NiPd2 [No. 139], +1% uniaxial strain along [001]
functional: r²SCAN
remark: doubtful: the result may have an error that comes from the set-up or the analysis
lowest zone-center optical phonon frequency (negative if imaginary): -55.50 cm-1

ordered ScP0.5As0.5 [No. 166]
functional: LAK
DOS within ~0.2 eV of EF: 0.098 states/eV per atom